compound & functional & remark & core-level Hf 4f7/2 binding energy (interior line, about 5 Å deep, from the vacuum level, calibrated to one measured line) [eV] \\
\hline
bare monoclinic HfO2(001) & r2SCAN ΔSCF on r2SCAN+rVV10 geometries & its lab check passed, but had no case like this; the surface is metastable, as it has a lower form; its calibration, in a metal, may not carry over & 22.11 \\